{"formula": "magnesium lead phosphide (MgPbP2)", "sg": "#122", "xc": "a fit to the RPA's screening (on r2SCAN's bands)", "screening wave vector [Å⁻¹]": 1.14}
{"formula": "mercury zinc telluride (HgZn3Te4)", "sg": "#31", "xc": "a fit to the RPA's screening (on r2SCAN's bands)", "screening wave vector [Å⁻¹]": 1.15}
{"formula": "Na3GeTe3", "sg": "#14", "xc": "a fit to the RPA's screening (on r2SCAN's bands)", "screening wave vector [Å⁻¹]": 1.06}
{"formula": "strontium zinc oxide (SrZn4O5)", "sg": "#186", "xc": "a fit to the RPA's screening (on r2SCAN's bands)", "screening wave vector [Å⁻¹]": 1.34}
{"formula": "BeCdGe2P4", "sg": "#82", "xc": "a fit to the RPA's screening (on r2SCAN's bands)", "screening wave vector [Å⁻¹]": 1.25}
{"formula": "Ba3SnO4", "sg": "Pmn21", "xc": "a fit to the RPA's screening (on r2SCAN's bands)", "screening wave vector [Å⁻¹]": 1.30}
{"formula": "AgAl3As2Te2", "sg": "#115", "xc": "a fit to the RPA's screening (on r2SCAN's bands)", "screening wave vector [Å⁻¹]": 1.17}
{"formula": "In4Sb2S9", "sg": "#11", "xc": "a fit to the RPA's screening (on r2SCAN's bands)", "screening wave vector [Å⁻¹]": 1.24}